transition-state theory on HSE06-D3(BJ)//r2SCAN+rVV10 with a CCSD(T) cluster correction predicts that the etch step (*O)3Si(CH3) + HF(g) + HF(g) → (*O)3SiF + CH4(g) + HF(g) (HF replacing CH3, with a second HF as the proton's relay) on amorphous SiO₂ with a surface Si-CH₃ density of 4.1 nm⁻² (at the Si that starts bonded to O at 1.61, O at 1.64, O at 1.66 and C at 1.84 Å, whose 1.84 Å bond breaks, 1.45 nm² cell) (remark: r2SCAN+rVV10 missed its lab check on barriers; a higher saddle may lie on the way; may include the release of crowding strain; one patch of a glass that a learned potential made; one site of one small amorphous model) has a log10 of the rate constant of crossing the barrier in s⁻¹ (from the adsorbed state, 25 °C) of -33.6, a log10 of the rate constant of crossing the barrier in s⁻¹ (from the adsorbed state, 250 °C) of -14.4 and a log10 of the rate constant of crossing the barrier in s⁻¹ (from the adsorbed state, 600 °C) of -4.3.
LDA on r2SCAN+rVV10 geometries predicts that a ferroelectric Pca2_1 Hf₀.₅Zr₀.₅O₂(001) film sandwiched between W(110) electrodes under short-circuit conditions (8 cation planes thick, ordered alloy, bcc W strained to fit the film, abrupt single-domain model, polarization counted from cubic fluorite, with 1/2 H added for each outermost cation at its top interface, polarized toward the top interface) (remark: not checked against measurements) has an out-of-plane electric field in the film (negative if it opposes the polarization) of 0.7 MV/cm.